With BLYP, we obtain for a (110) slab of tetragonal La3ZnIn2 (P4/mmm, no. 123) (8.0 Å thick layer) (remark: doubtful: it includes the strain energy of another functional's geometry) a surface energy of 0.6 J/m2.
With DFT (PBEsol), we obtain for a (110) slab of alpha-ZrSi (Pnma, no. 62) (5.0 Å thick layer) a surface energy of 2.1 J/m2.